DFT results

Al6MoNb(010) surface [C2/m, monoclinic], 7.7-Å-thick slab by DFT (PBEsol) → density of states within about 0.2 eV of the Fermi energy 0.492 states/eV per atom, maximum local spin moment 0.000 Bohr magnetons
As2CuMg2O8 [P-1, triclinic], F_i⁰, 26 atoms/cell by DD-r2SCANH → computed HOMO-LUMO gap 3.451 eV, cell spin magnetic moment 1 Bohr magnetons, maximum local spin moment 0.802 Bohr magnetons
Hf3N8TiZr4 [P3m1, trigonal], C_N (site 2 of 8), 4.17% C substitution by HSE06 hybrid DFT → density of states within about 0.4 eV of the Fermi energy 0.206 states/eV per atom
elpasolite CuF6K2Na by DFT (PBEsol) (remark: not the ground state) → unit cell dimension a 8.241 Å, calculated density 3.308 g/cc, average distance from each atom to its closest neighbor 2.140 Å, avg. distance from K to its 12 NNs 2.918 Å; vs experimental value: a = 8.203 Å (cubic elpasolite)